Simulation summary

Crystal  Space group  System  Method  Remark  Result
4H-SiC  P63mc  Cr on Si's site, on the quasi-cubic site of Si, net spin 2 μB at charge 0 and 3 μB at charge -1  HSE06  such barriers missed their lab check, and real ones can be far lower  Eb (Marcus), electron capture, q = 0 0.09 eV; non-radiative hole-capture barrier by Marcus theory, starting from charge state -1 2.41 eV
single interstitial Sb atom in a-SiO2  -  net charge 0, mean of per-cell minimum-energy sites  HSE06 on r²SCAN geometries  not checked against measurements; a learned potential made the glass  E_sol vs. isolated Sb atom 0.20 eV
water-induced In–P bond scission in aqueous In(OH)2(H2O)-PH2 (a molecular model of InP)  -  1 further explicit water, in pure water, hydrolysis  r²SCAN-D4/SMD//B3LYP-D4  this method missed its lab check; includes the metal's uptake of water; the metal may hold too few waters  Gibbs free energy of the reactant complex relative to the separated reactants at 25 °C -5.2 kJ/mol; Gibbs energy of the first transition state relative to the separated reactants (3 H transfers, 25 °C) 74.0 kJ/mol; relative Gibbs free energy of the intermediate at 25 °C (bond not yet cleaved, nothing new on the metal centre apart from water, separated reactants = 0) 31.5 kJ/mol; free energy of the product complex with respect to the isolated reactants at 25 °C 43.5 kJ/mol
gaseous SnFBr  -  name: bromofluorotin  ωB97M-V//ωB97X-D3(BJ)  -  ΔE_relax (cation, neutral geometry → cation geometry) -0.16 eV; energy change of the anion on relaxation from the neutral geometry -0.19 eV
amorphous InGaZnO_x (In/Ga/Zn molar ratio 10/1/1)  -  O atom (neighbours In at 2.09 Å (which has 5 O), In at 2.10 Å (5 O), In at 2.21 Å (6 O); 2.7 Å from the defect) at an O vacancy holding one H (charge +1; as H on metal; the missing O was bonded to 3 In and 1 Zn; nearest metals In at 2.1 Å, In at 2.2 Å, Zn at 2.4 Å, In at 2.8 Å and In at 3.4 Å)  HSE06 ΔSCF on r²SCAN geometries  not checked against measurements; a learned potential made the glass; without the cell's charged background, about 0.2 eV higher per unit of positive charge  O 1s binding energy relative to the average for oxygen in the defect-free film -0.20 eV
amorphous SiO2 with 4.1×10¹⁴ OH/cm²  -  reaction O-[C2H6ClSi]* + Ru(EtCp)2 → O-Ru(EtCp)* + [C2H6ClSi]EtCp (Ru(EtCp)2 = bis(ethylcyclopentadienyl)ruthenium) at a full inhibitor layer of dichlorodimethylsilane (bound by SiMe2Cl2 + H* → SiC2H6Cl* + HCl; 2.8 per nm²), less one molecule per cell,, surface cell area 1.45 nm²  rev-vdW-DF2//r²SCAN+rVV10  not checked against measurements; one patch of a glass that a learned potential made; the slab has a lower form  reaction energy to the fully separated products, referenced to the separated reactants 3.10 eV
luberoite (Pt5Se4)  -  r2SCAN-relaxed structure, b < a < c  HSE06 + Boltzmann transport with a constant mean free path  the same calculation in r2SCAN missed its lab check  nH(295 K) from the magnitude of the mean Hall coefficient 4.18 ×10²² cm⁻³; Hall mobility at 295 K normalized to a 1 nm mean free path 0.609 cm²/(V s)
vapor-phase elimination of atomic H from CHClI2 to give CClI2  -  -  ωB97M-V//ωB97X-D3(BJ)  not checked against measurements  bond strength (BDE, 0 K) 3.90 eV
clean RuAl(110)  -  surface Ru atom (bonded to 6 Al and 4 Ru, and to 2 C of the adsorbate; 0.2 Å above the adsorbate-free surface's top heavy atom; one of 2 alike) beside reacted Mo(CO)6 (split into C5MoO5 (on Al and Ru) and CO (on Al and Ru)), at a coverage of 1.00/nm²  RPBE ΔSCF on r²SCAN+rVV10 geometries  its lab check passed, but had no case like this; its calibration, in a metal, may not carry over; other products may be lower  Ru 3d5/2 core-level binding energy relative to EF (calibrated against one experimental peak) 279.13 eV
Pca2₁ HfO2 with 6.25% Sn on the cation sites  -  fully relaxed at zero stress, one Hf30Sn2O64 special quasirandom structure, uniform switching path that exchanges the polar and spacer layers  HSE06 on r²SCAN+rVV10 geometries  not checked against measurements; may be too low, as this method's own top may lie elsewhere  ferroelectric switching barrier 25.8 meV per formula unit
water attack on the SiN_x model cluster Si(NH2)3-NHSi(NH2)3 in the aqueous phase with rupture of the Si–N bond  -  associative route in pure H₂O, 3 explicit waters in addition to the reactants  r²SCAN-D4/SMD//B3LYP-D4  this method missed its lab check  free energy of the product complex with respect to the isolated reactants at 25 °C -66.1 kJ/mol
cubic ZrN  Fm-3m, #225  Ag diffusion by exchange with a vacancy, Zr-site substitutional–vacancy pair, vacancy also on the Zr site  RPBE on r²SCAN geometries  not checked against measurements  Eb(solute–vacancy), with Eb > 0 for attraction 0.02 eV
tetragonal LuNi2B2C  I4/mmm, #139  r2SCAN-relaxed structure  r²SCAN + SOC  -  (ρ₀λ)_a, constant mean free path 9.69 ×10⁻¹⁶ Ω m²; (ρ₀λ)_c, constant mean free path 10.5 ×10⁻¹⁶ Ω m²; resistivity-mean free path product ρλ in the constant-λ approximation (from the orientationally averaged conductivity) 9.94 ×10⁻¹⁶ Ω m²
Mo(110) with 3.6 I per nm² on its terrace  -  etch step *MoI + *I → MoI2(g) (the Mo is an adatom, and takes I from the terrace), 1.12 nm² cell  RPBE//r²SCAN+rVV10  not checked against measurements  E_rxn to the adsorbed product (lowest-energy configuration found) -0.23 eV
reaction 2 RuCl4(g) + 7 SiH4(g) → Ru2Si3(s) + 4 SiCl2(g) + 14 H2(g)  -  -  ωB97M(2) with measured sublimation enthalpies and rev-vdW-DF2's formation energy of the solid  the same calculation in ωB97M-V missed its lab check  reaction enthalpy at 298 K -8.93 eV
gas-phase dissociation TiCl3(StBu) → TiCl3 + StBu  -  -  ωB97M-V//ωB97X-D3(BJ)  not checked against measurements  bond strength (BDE, 0 K) 2.50 eV